Calculations on MnRhPtZn [F-43m, #216] with r2SCAN + SOC yield a magnetic anisotropy constant of 0.77 MJ/m³ and a magnetic anisotropy energy of 0.27 meV per magnetic atom.
With r2SCAN + SOC, we obtain for ZrMnCo2Ir2Al2 [P-4m2, #115] a magnetic anisotropy constant of 0.78 MJ/m³, a magnetic anisotropy energy of 0.18 meV per magnetic atom, a magnetic anisotropy field of 3.7 T, a magnetic hardness parameter of 1.89, a bound on the energy product of 55 kJ/m³ and a spin magnetisation of 0.53 T.